r2SCAN+rVV10 gives Ca5Sn2Bi6 [Pbam] a cell volume per atom of 32.2 Å3/atom.

r2SCAN predicts that Ca₂AgAl [P4/mmm] has a cell volume per atom of 25.4 Å3/atom.